Simulation summary

Within RPBE on rescaled rev-vdW-DF2 geometries, Ga in place of one Ta atom 0.6 Å below the N-terminated ε-TaN(10-11) surface (Ga relaxes off the site) (remark: the same calculation in rev-vdW-DF2 missed its lab check on pure metals) is found to have a reaction energy of Ga-for-Ta substitution by GaH3 gas, with 3/2 H2(g) and solid Ta as by-products of -0.09 eV and a segregation energy E_seg with respect to the same type of site at a depth of 3.7 Å (negative if this site is favoured) of -3.10 eV. An N atom (in C4H13N2Si; bonded to 2 C and Si) of the adsorbed product of the step N-SiH2(NEt2)* + NH2 → N-SiH(NH2)(NEt2)* + H (earlier: SiH2(NEt2)2 binds at N-H and loses NEt2 as HNEt2) on NH2/NH-terminated β-Si3N4(0001) with 6.0 NH2 nm⁻² and 6.0 NH nm⁻² (coverage 0.67 per nm²) was studied in r2SCAN on r2SCAN+rVV10 geometries (remark: the product may have lower forms), where its Bader charge on N in the ground state equals -1.55 e, its final-state partial charge on N from Bader analysis, including the charge of the core hole equals -1.34 e and its Bader electrons gained by the adsorbate upon core-hole creation (overestimates the charge transfer) equals 0.11. Substitutional technetium on the titanium site (TcTi) in rutile O2Ti (net spin 2 μB at charge -1 and 3 μB at charge -2) was studied in HISS + one-dimensional multiphonon theory with HSE06 coupling (remark: a lower electronic state was found; depends on the cell's size; from an extrapolated curve; such values missed their lab check badly, and real capture can be far faster), where its direct multiphonon-emission cross section for conduction-band electron capture at 300 K, q = -1 equals 1.4e-15 cm². Within LAK on r2SCAN geometries, Mg-doped AlSb (F-43m, 5.4×10²⁰ cm⁻³, 3.12% of Al sites substituted) (periodic array of neutral dopants, at the undoped r2SCAN+rVV10 lattice, no spin-orbit coupling) (remark: not checked against measurements) is found to have a number of mobile holes per impurity atom of 1.